First-principles data

perovskite SrTiO$_{3}$/BaTiO$_{3}$ (001) superlattice, alternating 1 and 1 cation planes, zero stress | DFT-PBEsol (remark: not checked against measurements) | ΔE$_{f}$ w.r.t. 0.5 SrTiO$_{3}$ + 0.5 BaTiO$_{3}$ (both perovskite): 9.4 meV per formula unit